Simulation summary

| crystal | space group | case | theory | remark | result |
|---|---|---|---|---|---|
| CH$_{3}$* on Si-terminated PtSi(011) (b < a < c) at a preadsorbed F coverage of 5.1 nm⁻² | - | 1.58 nm² cell | RPBE//rev-vdW-DF2 | the same calculation in rev-vdW-DF2 missed its lab check on clean surfaces; the surface itself rearranges; the layer rearranges into a higher form than its reference, and a lower one may exist | ΔE$_{ads}$ (negative for stable adsorption) -1.65 eV; weakening of adsorption relative to the clean surface (positive if weaker) 1.01 eV |
| wz-GaN:Mg,Mo with 25% Mg and 8.33% Mo as percentages of all cation sites | - | stress-free, one quasi-random Ga32Mg12Mo4N48 cell, uniform polarization reversal through the layered hexagonal structure | r2SCAN | not checked against measurements; an electronic state is unsure; a structure has almost no gap, so the k-mesh may be too coarse | polarization reversal barrier 265.2 meV per formula unit; energy of the polarization-reversed state with respect to the starting state, for a fixed dopant arrangement 18.1 meV per formula unit |
| 4H-SiC | P63mc | C on Si's site next to F on C's site, on the hexagonal site of Si and the quasi-cubic site of C, net spin 1 μB at charge +2 and 0 μB at charge +1 | HSE06 | may be a broken-symmetry spin state; other motions may carry the capture; one vibration describes it poorly; such barriers missed their lab check, and real ones can be far lower | electron capture barrier from Marcus theory (initial charge state +2) 0.48 eV |
| reaction RhCp(CO)2(g) + 25/2 O3(g) → Rh(s) + 5 CO2(g) + 2 CO(g) + 25/2 O2(g) + 5/2 H2O(g) | - | - | r2SCAN+rVV10//rev-vdW-DF2 | this method missed its lab check, putting depositions too far uphill | ΔE$_{elec}$ of reaction -47.29 eV; ΔG$_{rxn}$ (200 °C, each gas at 1 bar) -52.92 eV; ΔG$_{rxn}$ (300 °C, each gas at 1 bar) -54.12 eV; ΔG$_{rxn}$ (400 °C, each gas at 1 bar) -55.30 eV |
| gaseous AuCl | - | name: gold monochloride | binary-encounter-Bethe (BEB) theory on G0W0 levels//ωB97X-D3(BJ) | not checked against measurements | electron-impact total ionization cross section (TICS) at 100 eV 9.98 Å²; electron-impact total ionization cross section (TICS) at 200 eV 8.00 Å²; electron-impact total ionization cross section (TICS) at 500 eV 4.76 Å²; electron-impact total ionization cross section (TICS) at 1000 eV 2.90 Å² |
| surface Ni(CO)$_{4}$ splitting into Ni(CO)$_{3}$ and CO, all adsorbed, on Ni/Si-terminated NiSi(111) precovered with 5.2 Cl per nm² | - | 1.16 nm² cell | harmonic transition-state theory on rev-vdW-DF2 | this method missed its lab check on clean surfaces' barriers; an adsorbed state may be short-lived; the barrier may be far too high, as the path may not begin at the reactant's lowest pose; the layer rearranges into a higher form than its reference, and a lower one may exist; the search may have missed a lower arrangement of the layer; the barrier may be far too high, as the top wasn't joined to the reactant; no saddle, as the path falls straight to the products; may be too fast, as any rise to the separated fragments isn't counted | lg(k$_{fwd}$/s⁻¹) at 200 °C 1.7; lg(k$_{fwd}$/s⁻¹) at 300 °C 3.3; lg(k$_{fwd}$/s⁻¹) at 400 °C 4.4 |
| α-cristobalite SiO$_{2}$(101) slab bearing 4.9 single silanols (≡Si-OH) per square nanometer of surface | - | band of the Si-O stretch of OH bonded to Si (mixed with the bend of OH bonded to Si; motion of the slab's own bonds; 5 modes per cell) at the reacting site before the step O-H* + GaMe3 → O-GaMe2* + CH4, 1.6 nm² cell | PBEsol | not checked against measurements | per-cell infrared absorption intensity for light polarized normal to the surface 300 km/mol |
| gaseous MoCl5(SMe) | - | name: pentachloro(methanethiolato)molybdenum | B2GP-PLYP-D3(BJ)//ωB97X-D3(BJ) | not checked against measurements | vertical EA 3.47 eV |
| NH$_{2}$/NH-terminated β-Si$_{3}$N$_{4}$(0001) (6.0 and 6.0 nm⁻², respectively) | - | reaction N-SiH2(NEt2)* + NH2 → N-SiH2(NEtCHMe)* + NH3 (hydrogen abstraction by a radical; following N-H* + SiH2(NEt2)2 → N-SiH2(NEt2)* + HNEt2; the grafted Si is bonded to one NH of the surface), 1.50 nm² cell | r2SCAN+rVV10 | - | saddle-point distance R(N···H) of the bond formed in the reaction 1.53 Å; TS bond length of the scissile C-H bond 1.19 Å |
| layer of O atoms adsorbed on the Pd(111) surface | - | 10.1 O atoms/nm² | r2SCAN+rVV10 on rescaled rev-vdW-DF2 geometries | the same calculation in rev-vdW-DF2 missed its lab check on pure metals | ⟨E$_{ads}$⟩ per O, reference H$_{2}$O(g) − H$_{2}$(g), negative if exothermic 1.51 eV |
| a-HfO$_{2}$ (6.7 OH/nm²) | - | band of the bend of OH bonded to Hf (mixed with the Hf-O stretch of OH bonded to Hf; bend of OH bonded to two Hf; one mode per cell) at the reacting site before the step O-H* + SiMe3(NMe2) → O-SiMe3* + HNMe2, 1.2 nm² cell | rev-vdW-DF2 | not checked against measurements; one small patch, and a learned potential made the glass; less sure, as it couples to atoms that were held | per-cell infrared absorption intensity for light polarized normal to the surface 43 km/mol |
| atomic N adsorbed on GaN(0001), with H on three in four of the top Ga atoms | - | coverage 0.95 per nm² | r2SCAN+rVV10 | the slab has an unscreened polarization field; at best metastable, as a reacted form is lower in r2SCAN+rVV10; a bond of the surface opens | adsorbate charge state from Bader charge analysis (net charge, electron gain negative) -0.74 e; ΔE$_{vac}$ on adsorption -0.04 eV; size of the Hirshfeld-partitioned spin moment on the adsorbed species 0.60 μ_B |
| Si$_{2}$Cl$_{6}$* → 2 SiCl$_{3}$* on Si-terminated Mo$_{3}$Si(110) with 3.0 PF$_{3}$/nm² preadsorbed | - | 1.35 nm² cell | RPBE//rev-vdW-DF2 | the layer rearranges into a higher form than its reference, and a lower one may exist; only an estimate, as no saddle converged; it binds differently on the clean surface; the clean surface's value is doubtful | change in apparent activation energy relative to the clean surface, both measured from the gas phase 1.32 eV |
| Al$_{2}$O$_{3}$ on the cation-terminated (001) face of In$_{0.5}$Ga$_{0.5}$As | - | Al atom (bonded to 4 O at 1.71 to 1.81 Å; 1.9 Å from the defect's centre; 1.9 Å into the amorphous Al2O3 from the interface) at an O vacancy (charge +2; at the interface) in a stack | r2SCAN ΔSCF on HSE06 geometries | atoms' shifts narrowly missed their lab check; one small model of the interface; the alloy is an ordered stand-in; the frozen core made Al's shifts 12% off in test molecules | Al 2p core-level shift relative to the same atom in the defect-free structure 1.05 eV |
| sapphire (aluminum oxide) | - | carbon–vacancy defect pair (C$_{O}$–Vac$_{O}$), net spin 1 μB at charge -1 and 0 μB at charge -2, in a metastable form at charge -1 | DD-r2SCAN | such values missed their lab check | FWHM at 0 K of the luminescence from electron capture by a centre of charge -1 0.76 eV; emission linewidth at 0 K for hole capture by the -2 charge state 0.72 eV |
| TaN (tantalum nitride) | P-6m2 | free-standing (10-10) nanofilm (thickness 3.05 nm), 24 atomic layers, unlike faces with the top one Ta-terminated, 300 K, current along [0001] | PBEsol on rescaled r2SCAN geometries | not checked against measurements | ballistic electrical conductance per unit width with a rigid -0.2 eV shift of the Fermi level 11.4 G₀/nm; ballistic electrical conductance per unit width with a rigid -0.1 eV shift of the Fermi level 10.4 G₀/nm; ballistic electrical conductance per unit width with a rigid +0.1 eV shift of the Fermi level 6.21 G₀/nm; ballistic electrical conductance per unit width with a rigid +0.2 eV shift of the Fermi level 5.15 G₀/nm |
| tetragonal (P42/nmc) HfO$_{2}$:Gd with Gd at a cation-site fraction of 12.5% and compensating V_O at an O-site fraction of 3.12% | - | clamped to the polar phase's (001) plane at 0% biaxial strain, in its own lowest orientation, one quasi-random Hf28Gd4O62 cell | r2SCAN+rVV10 | this method missed its lab check; the tetragonal cell is distorted, and is tetragonal only on average | total energy relative to the ferroelectric orthorhombic (Pca2_1) film 3.5 meV per formula unit |
| surface-bound Ni(CH$_{3}$N(CH$_{3}$)CH$_{2}$CHN(CH$_{3}$)CH$_{3}$)Cl$_{2}$ on nickel (111) | - | - | rev-vdW-DF2 | some starts fell apart, so it may be short-lived | nearest-neighbour N_ads–Ni_surf distance 2.03 Å |
| non-crystalline In–Ga–Zn oxide with [In]:[Ga]:[Zn] = 2:1:3 | - | O atom (bonded to 1 In and 3 Zn; 2.88 Å from the defect) at interstitial H (charge -1; as a hydroxyl; nearest metals Zn at 2.5 Å, Zn at 2.6 Å, Zn at 2.6 Å, Ga at 2.7 Å and In at 2.7 Å) | HSE06 on r2SCAN geometries | such values missed their lab check; a learned potential made the glass; it may ionize in a larger cell; metals trap two of the electrons, and in HSE06 such forms are almost never as stable as charge +1 | ¹⁷O quadrupole coupling constant (C_Q) -1.98 MHz |
| a 2-atom Sb cluster on bare C54-TiSi2(001) | - | lowest form found, including any reaction with the surface | r2SCAN+rVV10 | it reacts with the surface, and a lower structure may well be missing; the thin slab distorts; the surface is metastable, as it has a lower form | minimum intra-cluster Sb-Sb bond length 3.30 Å; minimum distance to surface Si atoms 2.57 Å; net Bader charge of the cluster -0.76 e; cluster net spin magnetic moment from Hirshfeld analysis 0.0 μ_B; E$_{adh}$ (vs. isolated cluster at its as-adsorbed geometry, positive if bound) 6.07 eV |
| zinc blende indium arsenide | - | cobalt interstitial (Co$_{i}$), with the pure elements as reservoirs | rev-vdW-DF2 with HSE06 band edges | a lower state may be missing; not checked against measurements | energy of defect formation with the Fermi level at the gap centre 1.87 eV; most stable charge state with the Fermi level at midgap 2 e |
| rhombohedral LAO | - | substitutional vanadium on the aluminum site | r2SCAN with HSE06 band edges | this method missed its lab check on levels | zero-phonon line energy E$_{ZPL}$ for capture of a hole by the defect with charge 0 3.03 eV; lattice relaxation energy for hole capture by the 0 charge state 0.91 eV; mean energy of the phonons coupled to hole capture by a centre of charge 0 82 meV; lower-bound estimate of the Huang–Rhys parameter S for hole trapping in charge state 0 11.1; classical activation barrier to radiationless hole capture at a centre of charge 0 1.22 eV; emission linewidth at room temperature for hole capture by the 0 charge state 0.67 eV |
| gaseous Zr(SiMe3)(OMe)3 | - | name: trimethoxo(trimethylsilyl)zirconium | PBE0-D3(BJ)//ωB97X-D3(BJ) | not checked against measurements | ionisation energy (vertical) 7.30 eV; adiabatic ionisation potential (AIP) 6.65 eV |
| rutile tin dioxide | P4$_{2}$/mnm | gallium–gallium defect pair (Ga$_{Sn}$–Ga$_{Sn}$), charge -1, spin 1/2, about Cs symmetry, nucleus: Ga with 6 O at 1.94 to 2.17 Å, part of the defect, 2.17 Å from the atom with the most spin | HSE06 | - | C$_{Q}$(⁶⁹Ga) 12.1 MHz; nuclear quadrupole coupling asymmetry η 0.67; atomic spin population (Voronoi partitioning) -0.006 electrons; s-orbital spin population in the atom's PAW sphere -0.002 electrons; p-projected spin magnetization within the atom's PAW sphere -0.005 electrons; d contribution to the site's PAW-sphere spin magnetisation -0.001 electrons |
| gas-phase protolysis Rh(MeCp)(chd) + CH$_{3}$CH$_{2}$OH → Rh(CH$_{3}$CH$_{2}$O)(chd) + MeCpH | - | MeCpH: 1-methylcyclopentadiene, chd: 1,3-cyclohexadiene | PBE0-D3(BJ)//ωB97X-D3(BJ) | the same calculation in ωB97M-V missed its lab check on activation energies; the saddle lies below the separated products | ΔH‡(298 K) relative to separated reactants on the singlet surface 120.3 kJ mol⁻¹ |
| zinc blende aluminum arsenide | F-43m | tellurium–hydrogen defect pair (Te$_{As}$–H$_{i}$), charge 0, C3v symmetry, local vibrational mode: the highest of 2, mainly a stretch of Al-H | r2SCAN | - | wave number within the harmonic approximation 1555 cm-1; harmonic frequency calculated in the 64-atom host supercell with one k-point 1548 cm-1; harmonic LVM frequency ω after D-for-H substitution at the defect 1113 cm-1 |
| the reaction HCHO* → HCO* + H* on Mo(110) precovered with 1.8 CH2CHCHCH2 per nm² | - | 1.12 nm² cell | RPBE//rev-vdW-DF2 | the layer has a lower arrangement that the search missed | reaction barrier measured from the adsorbed reactant 0.43 eV; E$_{a}$ of the reverse step, with the products adsorbed apart as the reference 0.87 eV; change in apparent activation energy relative to the clean surface, both measured from the gas phase -0.01 eV |
| reaction 7 Al(CH3CH(CH2)CH3)3(g) + ZrI4(g) → ZrAl3(s) + 4 Al(CH3CH(CH2)CH3)2I(g) + 13 CH3C(CH2)CH3(g) + 13/2 H2(g) | - | - | optB88-vdW//rev-vdW-DF2 | this method missed its lab check, putting depositions too far uphill | ΔE$_{elec}$ of reaction 8.34 eV; ΔG$_{rxn}$ (200 °C, each gas at 1 bar) -4.51 eV; ΔG$_{rxn}$ (300 °C, each gas at 1 bar) -6.80 eV; ΔG$_{rxn}$ (400 °C, each gas at 1 bar) -9.10 eV |
| single Si vacancy in the near-interface region of HfO$_{2}$ on (001)-oriented Si | - | 0.3 Å into the Si from interface 2, the lower (001) face of Si against HfO2, at a site bonded to 2 O + 2 Si | HSE06 | one site in one model; one charge is only metastable; the defect moves or rebonds away from this site; includes a wider rearrangement of the stack; this method missed its lab check | thermodynamic transition level ε(+2/+1) relative to the Si valence band maximum 1.29 eV; trap depth below the Si conduction band, +2/+1 transition -0.16 eV; E(+2/+1) − E$_{V}$, with E$_{V}$ of amorphous HfO$_{2}$ 4.16 eV; (+2/+1) charge transition level below the CBM of amorphous HfO$_{2}$ 1.40 eV; thermodynamic transition level ε(+1/0) relative to the Si valence band maximum -0.95 eV; trap depth below the Si conduction band, +1/0 transition 2.07 eV |
| hexagonal La2O3 | P-3m1 | Y on La's site, charge -1, spin 1/2, about Cs symmetry, nucleus: O with 1 Y at 2.28 Å and 3 La at 2.30 to 2.35 Å, 4.57 Å from the atom with the most spin | r2SCAN on HSE06 geometries | the defect's images may have set the spin's place | e²qQ/h for ¹⁷O 0.82 MHz; atomic spin population (Voronoi partitioning) 0.058 electrons |
| HfC | Fm-3m | Os migration by the vacancy mechanism, on Hf's site, paired with a vacancy of Hf, rich limits set by the pure elements or spontaneous vacancies, ignoring other compounds | r2SCAN | this method missed its lab check; a lower path may be missing; diffusion in real samples may be far faster | activation energy for diffusion including vacancy formation in the hafnium-rich limit 12.24 eV; activation energy for diffusion including vacancy formation in the carbon-rich limit 10.79 eV |
| wurtzite zinc oxide | P6$_{3}$mc | substitutional barium on the zinc site (Ba$_{Zn}$), neutral, 1e20 defects/cm³ | r2SCAN + T-matrix and Boltzmann transport | this method missed its lab check; the longest shear waves are probably too slow | mean phonon-defect scattering rate at 0.5 THz (mass perturbation only) 0.016 ns⁻¹; mean phonon-defect scattering rate at 1 THz (mass perturbation only) 0.28 ns⁻¹ |